Si2C(110) slab (I41/amd), 4.6 Å film by HSE06 hybrid DFT → ionisation energy 5.55 eV
L12 NbRh3, Ca-on-Nb substitution, 25% Ca by DFT-LDA → mean density of states in a window of roughly ±0.4 eV centred on E_F 0.814 states/eV per atom
WGeSi (Fmm2), As-on-Si substitution (site 2 of 3), 1 in 12 by DFT-LDA (remark: doubtful: it includes the strain energy of another functional's geometry) → ΔE_sub 0.90 eV
Ta3W3C2N4 (P3m1) by DFT (PBEsol) → mean density of states in a window of roughly ±0.4 eV centred on E_F 0.183 states/eV per atom, G_Hill 266.6 GPa, Young's modulus (Voigt–Reuss–Hill average) 649.1 GPa, C11 712.9 GPa, C12 210.5 GPa, C13 179.5 GPa
Pb3CdS2Se2(10-10) slab (R-3m), 3.6 Å film by PET-OMat-S (machine-learned potential) → surface energy per unit area 0.31 J m-2
BaSrMnO4 (I4mm), Al-on-Mn substitution, 1 in 4 by DD-RSH-CAM → theoretical largest energy gap near the Fermi level 1.659 eV, theoretical highest occupied to lowest unoccupied eigenvalue gap 0.944 eV, total spin moment per cell 2 μ_B, max. atomic spin moment m_s 3.015 μ_B
CaAg2SiSe4(100) slab (I222), 3.5 Å film by HSE06 hybrid DFT → theoretical bandgap energy 2.84 eV
ordered Hf0.5Zr2.5C2(100) slab (C2/m), 6.9 Å film by DFT (PBEsol) → surface energy per unit area 1.58 J m-2
VMo (P4/nmm), (001) surface, 12.2 Å film by MACE-MPA-0 (machine-learned potential) (remark: doubtful: the cells may differ in a second way, such as a distortion that only some of them made, so their differences needn't come from the stated change) → surface energy per unit area 3.54 J m-2
MnCoO4 (C2/m), 2D form, 1 layer by HSE06+D3(BJ) → net spin moment 0.67 μB per atom
UFe2P2 (I4/mmm), Co-on-Fe substitution, 1 in 10 by DFT (PBEsol) → mean density of states in a window of roughly ±0.4 eV centred on E_F 1.484 states/eV per atom, spin polarization near E_F 15.29 %, total spin moment per cell 2.124 μ_B, max. atomic spin moment m_s 0.458 μ_B
PdNiCu2(11-20) slab (R-3m), 3.9 Å film by r2SCAN meta-GGA (remark: doubtful: it includes the strain energy of another functional's geometry) → surface energy per unit area 1.85 J m-2
ordered Mg0.875Zn0.125 (P3m1) by r2SCAN meta-GGA → a-axis lattice constant 6.238 Å, unit-cell parameter c 5.031 Å
Sc2VNi9 (P4/mmm), W-on-vanadium substitution, 1 in 4 by r2SCAN meta-GGA → a-axis lattice constant 3.621 Å, unit-cell parameter c 10.89 Å, mean distance between the dopant and its 12 nearest neighbours 2.511 Å, ΔV/V (per-atom volumes) 0.584 %
La4Bi2AsN2 (C2/m), (010) surface, 6.2 Å film by r2SCAN meta-GGA → surface energy per unit area 0.77 J m-2
LiAgSO4(100) slab (I-4), 5.1 Å film by WC → ionisation energy 6.42 eV